compound, space group, method, mass density [g/cm3], decomposition energy (negative if stable) [meV per atom], cohesive energy of the solid [eV atom⁻¹]
AlCs3Te3, P21/c, DFT-r2SCAN, 4.12, -67, 2.96